Relaxed structures from a DFT study of interstitial Pd in YAl3N4 (Cm)

They can include metastable forms and reference structures, such as a clean host or a free molecule. Learned potentials proposed many of the starting structures, and made any amorphous part.

A periodic cell (Al27N36PdY9, charge +2), relaxed in DD-RSH-CAM with forces of up to 0.17 eV/Å left:
73
Lattice="0 -9.8123 0 9.1326 0 5.0285 -8.6343 -4.9061 5.0669" pbc="T T T"
Y -0.077 -6.559 0.054
Y -0.078 -3.23 0.058
N 0.401 -8.197 1.319
N 0.201 -4.895 1.342
N 0.397 -1.593 1.336
Pd -2.268 -9.922 1.885
Al 2.134 -8.165 1.94
Al 2.149 -1.626 1.943
Al 1.908 -4.9 2.078
Al -1.224 -4.899 2.501
Al -0.333 -8.127 2.944
Al -0.3 -1.677 2.976
N 4.639 -1.63 3.23
N 4.657 -8.173 3.255
N 4.739 -4.902 3.38
N -1.027 -6.508 3.51
N -1.016 -3.292 3.519
N -0.911 -9.799 3.597
N -4.627 -13.04 3.923
N -4.78 -9.806 3.895
N -4.625 -6.573 3.934
N 7.146 -6.578 3.938
N 1.268 -8.127 3.982
N 1.426 -4.902 4.011
N 1.272 -1.666 4.006
Al 6.228 -8.219 4.316
Al 6.215 -1.598 4.285
Al -5.488 -4.901 4.401
Al 6.321 -4.902 4.413
Al -5.578 -11.438 4.476
Al -5.581 -8.175 4.479
Al 0.505 -6.414 4.651
Al 0.515 -3.394 4.67
Al 0.629 -9.796 4.838
Y -2.733 -9.807 4.88
Y 3.264 -8.132 4.964
Y -2.666 -6.547 4.98
Y -2.669 -3.254 4.971
Y 3.282 -1.671 4.978
Y 3.338 -4.913 5.057
N 5.51 -11.274 6.165
N 2.867 -9.801 6.229
N 5.566 -8.371 6.229
N -2.547 -11.403 6.275
N -2.548 -8.215 6.278
N -2.488 -4.897 6.291
N 3.317 -6.563 6.38
N -5.667 -4.894 6.408
N 3.293 -3.263 6.373
N -5.735 -11.399 6.483
N -5.742 -8.214 6.481
N 6.035 -4.902 6.521
N 0.117 -6.532 6.559
N 0.114 -3.274 6.569
N 0.016 -9.808 6.656
Al 4.491 -9.794 7.071
Al -0.916 -8.169 7.147
Al 5.009 -6.563 7.123
Al -0.848 -4.902 7.127
Al 4.987 -3.255 7.107
Al -0.918 -11.45 7.15
Al -3.993 -11.405 7.416
Al -4.001 -8.215 7.41
Al -3.975 -4.896 7.364
Al 1.864 -6.554 7.529
Al 1.857 -3.256 7.533
Al 1.691 -9.808 7.606
N 2.008 -4.907 8.487
N 1.915 -11.458 8.554
N 1.913 -8.158 8.557
N -1.486 -8.136 8.999
N -1.444 -4.908 8.961
Y 0.514 -4.896 10.078

A periodic cell (Al27N36PdY9, charge -2), relaxed in DD-RSH-CAM with forces of up to 0.11 eV/Å left:
73
Lattice="0 -9.8123 0 9.1326 0 5.0285 -8.6343 -4.9061 5.0669" pbc="T T T"
N 0.203 -4.956 1.362
N 0.201 -1.618 1.361
N 0.024 -8.194 1.466
Al 1.721 -4.924 2.439
N 2.752 -3.284 2.37
Al 1.719 -1.647 2.435
Al -1.451 -8.193 2.545
Al -1.33 -4.929 2.468
Al -1.332 -1.641 2.469
N 2.742 -9.813 2.578
Al 1.526 -8.194 2.555
N 2.743 -6.568 2.579
Al 4.676 -9.801 2.665
Al 4.678 -6.583 2.665
Al 4.654 -3.286 2.66
Al -5.463 -8.176 3.355
N -4.432 -3.273 3.416
N -1.307 -3.286 3.426
N -1.415 -9.854 3.521
N -1.413 -6.529 3.518
N 4.969 -4.929 3.541
N 4.97 -1.643 3.54
N 4.986 -8.192 3.595
N -4.671 -9.834 3.651
N -4.663 -6.522 3.656
Al -5.509 -11.592 3.814
Al -5.51 -4.769 3.817
N 0.998 -11.452 4.193
N 1 -4.926 4.196
N 0.925 -8.189 4.29
Al 6.539 -8.188 4.545
Al 6.54 -4.943 4.474
Al 6.541 -1.62 4.475
Al 0.143 -9.847 4.636
Al 0.145 -6.531 4.633
Al 0.209 -3.283 4.577
Y 3.149 -8.188 4.778
Y 3.172 -4.972 4.804
Y 3.166 -1.598 4.795
Y -2.858 -13.097 5.024
Y -8.323 -11.529 5.076
Y -2.969 -9.845 5.097
Y -8.412 -8.194 5.074
Y -2.961 -6.539 5.098
Y -8.322 -4.856 5.075
Pd -5.644 -13.085 5.841
N 3.356 -3.282 6.099
N 3.356 -9.782 6.224
N 3.361 -6.604 6.236
N -2.641 -11.48 6.416
N -2.664 -8.194 6.404
N -2.643 -4.902 6.416
N 6.153 -4.936 6.365
N 6.152 -1.626 6.366
N 6.061 -8.188 6.483
N -0.065 -3.281 6.501
N -0.076 -9.832 6.556
N -0.079 -6.544 6.554
Al 5.178 -3.28 6.715
Al 5.141 -9.875 6.87
Al 5.146 -6.497 6.875
Al -0.921 -11.478 7.175
Al 1.736 -9.848 7.227
Al -0.943 -8.189 7.161
Al 1.732 -6.529 7.228
Al -0.923 -4.897 7.175
Al 1.764 -3.283 7.164
N 1.917 -11.473 8.119
N 1.916 -4.903 8.116
N 1.882 -8.187 8.201
N -1.188 -11.477 9.073
N -1.222 -8.188 9.059
N -1.188 -4.897 9.072

A periodic cell (Al27N36PdY9, charge -3, net moment 1 μB), relaxed in DD-RSH-CAM with forces of up to 0.13 eV/Å left:
73
Lattice="0 -9.8123 0 9.1326 0 5.0285 -8.6343 -4.9061 5.0669" pbc="T T T"
N 0.238 -4.94 1.374
N 0.237 -1.613 1.373
N 0.062 -8.182 1.468
Al 1.756 -4.903 2.449
Al 1.756 -1.646 2.448
Al -1.424 -8.182 2.541
Al -1.305 -4.924 2.473
Al -1.305 -1.626 2.473
N 2.788 -9.81 2.575
Al 1.568 -8.181 2.555
N 2.789 -6.55 2.577
N 2.81 -3.273 2.563
Al 4.73 -9.792 2.671
Al 4.731 -6.571 2.67
Al 4.726 -3.275 2.678
N -4.38 -3.268 3.422
N -1.275 -3.274 3.432
N -1.38 -9.836 3.53
N -1.379 -6.525 3.528
N 5.042 -4.925 3.539
N 5.041 -1.626 3.541
N -4.63 -9.861 3.639
N 5.039 -8.181 3.589
N -4.628 -6.487 3.642
Al -5.461 -11.591 3.81
Al -5.488 -8.176 3.843
Al -5.462 -4.759 3.809
N 1.017 -11.434 4.197
N 1.018 -4.922 4.197
N 0.965 -8.178 4.285
Al 6.599 -4.936 4.491
Al 6.599 -1.607 4.492
Al 0.182 -9.831 4.645
Al 6.59 -8.178 4.551
Al 0.182 -6.525 4.644
Al 0.245 -3.273 4.577
Y 3.193 -8.177 4.777
Y 3.211 -4.923 4.761
Y 3.206 -1.621 4.76
Y -2.813 -13.088 5.031
Y -8.261 -11.512 5.081
Y -2.94 -9.829 5.102
Y -8.331 -8.184 5.071
Y -2.937 -6.534 5.102
Y -8.259 -4.851 5.082
Pd -5.602 -13.082 5.84
N 3.404 -3.272 6.112
N 3.392 -9.809 6.16
N 3.392 -6.548 6.162
N -2.587 -11.467 6.416
N -2.599 -8.181 6.413
N -2.59 -4.897 6.417
N 6.191 -4.937 6.374
N 6.191 -1.608 6.374
N 6.1 -8.179 6.467
N -0.018 -3.272 6.504
N -0.018 -9.821 6.562
N -0.02 -6.535 6.561
Al 5.223 -3.271 6.719
Al 5.129 -9.832 6.875
Al 5.13 -6.524 6.876
Al -0.862 -11.46 7.178
Al 1.83 -9.822 7.215
Al -0.874 -8.178 7.171
Al 1.829 -6.535 7.215
Al -0.863 -4.895 7.178
Al 1.814 -3.273 7.166
N 1.965 -11.46 8.118
N 1.963 -4.896 8.117
N 1.947 -8.177 8.159
N -1.128 -11.47 9.078
N -1.164 -8.177 9.067
N -1.127 -4.884 9.078

A periodic cell (Al27N36PdY9, charge -4), relaxed in DD-RSH-CAM with forces of up to 0.10 eV/Å left:
73
Lattice="0 -9.8123 0 9.1326 0 5.0285 -8.6343 -4.9061 5.0669" pbc="T T T"
N 0.231 -4.941 1.385
N 0.233 -1.609 1.386
N 0.047 -8.179 1.464
Al -1.441 -8.18 2.546
Al 1.562 -8.176 2.543
Al -1.315 -4.93 2.48
Al 1.758 -4.891 2.453
Al 1.757 -1.652 2.457
Al -1.314 -1.618 2.48
N 2.79 -9.81 2.578
N 2.791 -6.545 2.579
Al 4.736 -9.795 2.674
Al 4.736 -6.567 2.67
N 2.808 -3.27 2.717
Al 4.73 -3.273 2.68
N -4.365 -3.273 3.423
N -1.278 -3.273 3.43
N -1.409 -9.83 3.546
N -1.41 -6.528 3.544
N 5.054 -4.927 3.542
N 5.053 -1.622 3.546
N -4.628 -9.907 3.579
N 5.048 -8.18 3.58
N -4.633 -6.453 3.586
Al -5.453 -11.595 3.778
Al -5.454 -4.762 3.775
Al -5.486 -8.185 4.007
N 0.995 -11.42 4.201
N 0.996 -4.933 4.198
N 0.948 -8.177 4.27
Al 6.599 -8.178 4.546
Al 6.616 -4.931 4.489
Al 6.616 -1.614 4.489
Al 0.244 -3.272 4.569
Al 0.159 -9.824 4.653
Al 0.16 -6.529 4.653
Y 3.203 -4.904 4.746
Y 3.199 -1.642 4.748
Y 3.184 -8.177 4.756
Y -2.805 -13.088 5.032
Y -8.241 -11.503 5.082
Y -3.012 -9.803 5.108
Y -8.288 -8.181 5.082
Y -3.009 -6.559 5.107
Y -8.243 -4.856 5.084
Pd -5.606 -13.088 5.822
N 3.388 -9.81 6.121
N 3.386 -6.545 6.123
N 3.41 -3.274 6.127
N -2.591 -11.454 6.408
N -2.563 -8.18 6.438
N 6.1 -8.18 6.448
N -2.592 -4.908 6.41
N 6.199 -4.936 6.363
N 6.2 -1.613 6.361
N -0.026 -3.272 6.497
N 0 -9.819 6.569
N 0 -6.537 6.568
Al 5.234 -3.274 6.717
Al 5.116 -9.834 6.854
Al 5.114 -6.527 6.858
Al -0.859 -11.449 7.171
Al 1.859 -9.807 7.216
Al -0.851 -8.178 7.179
Al 1.858 -6.551 7.217
Al -0.86 -4.907 7.17
Al 1.807 -3.274 7.164
N 1.963 -11.463 8.105
N 1.96 -4.895 8.108
N 1.972 -8.179 8.156
N -1.115 -11.47 9.073
N -1.14 -8.178 9.072
N -1.116 -4.885 9.073
